- CsSiS₃ [P-1, triclinic]: HSE06 (remark: doubtful: the cell's symmetry or starting geometry may have kept it from a lower structure) computed smallest direct gap 3.498 eV
- CoAu₂CuSn₂ [Immm, orthorhombic], uniaxially strained by +1.5% along [100]: HSE06 (remark: not the ground state) magnetic moment per atom 0.32 μ_B/atom